compound  space group  system  method  remark  result
monoclinic ZrO2  P21/c  Si on Zr's site, neutral, Si relaxed off the site, 1e20 defects/cm³  PBEsol (partly with r2SCAN force constants) + T-matrix and Boltzmann transport  the same calculation in r2SCAN missed its lab check; the host's anharmonic force constants fit less well than usual  average phonon-defect scattering rate at 1.5 THz due to the mass difference only 0.23 ns⁻¹; average phonon-defect scattering rate at 2 THz due to the mass difference only 0.70 ns⁻¹; average phonon-defect scattering rate at 3 THz due to the mass difference only 4.0 ns⁻¹; average phonon-defect scattering rate at 4 THz due to the mass difference only 11 ns⁻¹; average phonon-defect scattering rate at 6 THz due to the mass difference only 49 ns⁻¹; average phonon-defect scattering rate at 8 THz due to the mass difference only 53 ns⁻¹
bixbyite In2O3  Ia-3  B on O's site, charge +5, B relaxed off the site, like an interstitial beside a vacancy, no free-carrier scattering, 1e20 defects/cm³  HSE06 (partly with r2SCAN force constants) + T-matrix and Boltzmann transport  the same calculation in r2SCAN missed its lab check on dopants that give free carriers  average phonon-defect scattering rate at 0.5 THz due to the mass difference only 2.9e-05 ns⁻¹; average phonon-defect scattering rate at 1 THz due to the mass difference only 0.00044 ns⁻¹; average phonon-defect scattering rate at 1.5 THz due to the mass difference only 0.0021 ns⁻¹; average phonon-defect scattering rate at 2 THz due to the mass difference only 0.0064 ns⁻¹; average phonon-defect scattering rate at 3 THz due to the mass difference only 0.024 ns⁻¹; average phonon-defect scattering rate at 4 THz due to the mass difference only 0.028 ns⁻¹
3C-SiC  F-43m  Li on Si's site, charge -1, 2 unpaired electrons, no free-carrier scattering, 1e20 defects/cm³  r2SCAN + T-matrix and Boltzmann transport  this method missed its lab check on dopants that give free carriers; leaves out scattering by the defect's spin or reorientation; rough, as its electronic state depends on the k-points  average phonon-defect scattering rate at 2 THz due to the mass difference only 0.036 ns⁻¹; average phonon-defect scattering rate at 3 THz due to the mass difference only 0.18 ns⁻¹; average phonon-defect scattering rate at 4 THz due to the mass difference only 0.58 ns⁻¹; average phonon-defect scattering rate at 6 THz due to the mass difference only 2.9 ns⁻¹; average phonon-defect scattering rate at 8 THz due to the mass difference only 10 ns⁻¹; average phonon-defect scattering rate at 12 THz due to the mass difference only 72 ns⁻¹
sapphire (alumina)  -  hydrogen-on-oxygen substitution, charge state -2, 1 unpaired electron, off-center H, resembling a vacancy-interstitial pair, phonon-carrier scattering neglected, defect concentration 1×10²⁰ cm⁻³  PBEsol (partly with r2SCAN force constants) + T-matrix and Boltzmann transport  the same calculation in r2SCAN missed its lab check on dopants that give free carriers; leaves out scattering by the defect's spin or reorientation  average phonon-defect scattering rate at 2 THz due to the mass difference only 0.023 ns⁻¹; average phonon-defect scattering rate at 3 THz due to the mass difference only 0.11 ns⁻¹; average phonon-defect scattering rate at 4 THz due to the mass difference only 0.32 ns⁻¹; average phonon-defect scattering rate at 6 THz due to the mass difference only 1.4 ns⁻¹; average phonon-defect scattering rate at 8 THz due to the mass difference only 2.6 ns⁻¹; average phonon-defect scattering rate at 12 THz due to the mass difference only 14 ns⁻¹
zinc-blende InAs  F-43m  Mn on In's site, charge -1, 5 unpaired electrons, no free-carrier scattering, 1e20 defects/cm³  HSE06 (partly with r2SCAN force constants) + T-matrix and Boltzmann transport  the same calculation in r2SCAN missed its lab check on dopants that give free carriers; leaves out scattering by the defect's spin or reorientation; the change in the bonds probably reaches beyond the atoms calculated  average phonon-defect scattering rate at 0.5 THz due to the mass difference only 0.015 ns⁻¹; average phonon-defect scattering rate at 1 THz due to the mass difference only 0.33 ns⁻¹; average phonon-defect scattering rate at 1.5 THz due to the mass difference only 3.8 ns⁻¹; average phonon-defect scattering rate at 2 THz due to the mass difference only 22 ns⁻¹